When the reaction Si$_{2}$H$_{6}$* → SiH$_{3}$SiH$_{2}$* + H* on Rh(211) precovered with 1.7 hfac per nm² (1.78 nm² cell, hfac: hexafluoroacetylacetonate) is calculated with harmonic transition-state theory on optB88-vdW//rev-vdW-DF2 (remark: the same calculation in rev-vdW-DF2 missed its lab check on clean surfaces' barriers; an adsorbed state may be short-lived; only a state on top of the layer, and a chemisorbed one may have been missed; it may split as it lands; the layer has a lower arrangement that the search missed; the search may have missed a lower arrangement of the layer; the saddle is mainly another motion than the bond's breaking), the log10 k$_{f}$(200 °C) in s⁻¹ is 8.7, the log10 k$_{f}$(300 °C) in s⁻¹ is 9.0 and the log10 k$_{f}$(400 °C) in s⁻¹ is 9.3.
When cyclo[CH(O)CHCHCHCH]* → cyclo[CCHCH(O)CHCH]* + H* on Ir(100) is calculated with harmonic transition-state theory on rev-vdW-DF2 (remark: this method missed its lab check on barriers), the log10 k$_{f}$(200 °C) in s⁻¹ is 5.6, the log10 k$_{f}$(300 °C) in s⁻¹ is 7.0, the log10 k$_{f}$(400 °C) in s⁻¹ is 7.9 and the log10 of the backward rate constant in site⁻¹ s⁻¹ at 300 °C and unit coverages is 8.0.